Task: estimate the AM05 result for tetragonal Ag2Rh5 (I4/mmm) (uniaxial ε_[001] = +3%, ε⊥ = 0).
Answer: density of electronic states g(E) within roughly 0.2 eV on either side of the Fermi level 1.212 states/eV per atom